DFT results

Formula; Space group; Case; Theory; Remark; Result
amorphous InGaZnO_x (In/Ga/Zn molar ratio 3/2/1); -; O atom (neighbours Ga at 1.85 Å (which has 5 O), In at 2.08 Å (6 O), In at 2.15 Å (6 O)), defect-free, quenched sample 7, 1 eV broadening, energy scale calibrated to ZnO's measured peak; r2SCAN with a full core hole; "not checked against measurements; a learned potential made the glass"; "O K-edge absorption intensity at the top of peak 1 of 3 (as a cross section) 0.97 Mb; O K-edge XAS peak cross-section (peak 2 of 3) 0.90 Mb; O K-edge XAS peak height (absolute cross section, 3rd of 3 peaks) 0.38 Mb"
bixbyite indium(III) oxide; No. 206; pair made of an O vacancy and In-site Ti, on the In site with 6 O neighbours at a mean 2.19 Å, net spin 1 μB at charge +2 and 0 μB at charge +1, in a metastable form at charge +1; DD-r2SCAN; "a lower state was found; one charge is never the lowest (negative U); the pair isn't bound at some charges; the host also self-traps holes; such barriers missed their lab check, and real ones can be far lower"; classical hole capture barrier at charge +1 from the configuration coordinate diagram 1.42 eV